Simulation summary

Q: What does PET-OMAD-S (machine-learned potential) give for Sc₂InAl₂N₅ [R3m]?
A: The shear modulus (Hill average) is 137.0 GPa, the Young's modulus (Hill average) is 339.4 GPa, the elastic constant C11 is 423.0 GPa, the elastic constant C12 is 135.4 GPa, the elastic constant C13 is 91.17 GPa and the elastic constant C33 is 466.3 GPa.

Q: What does GGA-PBEsol give for ScTiFe₃Re [R3m] (remark: not the ground state)?
A: The net moment is 0.33 μB/atom.

Task: estimate the PET-OMAD-S (machine-learned potential) result for In₂Ga₃P₂Sb₃ [R3m].
Answer: shear modulus (Hill average) 25.03 GPa, Young's modulus (Hill average) 64.76 GPa, elastic constant C11 87.46 GPa, elastic constant C12 34.51 GPa, elastic constant C13 30.51 GPa and elastic constant C33 105.8 GPa

Q: What does GGA-PBEsol give for La₂AsN [P4/mmm] (remark: without LO-TO splitting)?
A: The top optical phonon is 209 cm-1.